{"formula": "θ-alumina", "case": "(100) slab, d_slab = 17.4 Å", "xc": "r²SCAN+rVV10", "electron affinity (EA) [eV]": 2.29, "measured": "Al2O3 (amorphous): electron affinity = 3 eV"}